Computed values

When Sr7O(BO3)4 (space group C2/c) is calculated with DFT-r2SCAN, the average Bader volume of Sr is 16.4 Å3, the average Bader volume of B is 1.6 Å3 and the average Bader volume of O is 16.0 Å3.
When Fe14 Ir1 Zn1 (space group Cmmm) is calculated with DFT-r2SCAN, the modulus of the Fe atomic spin moment with SO coupling is 2.85 μB, the modulus of the Ir atomic spin moment with SO coupling is 0.72 μB and the net μ<sub>spin</sub> (SOC) is 38.51 μB per formula unit.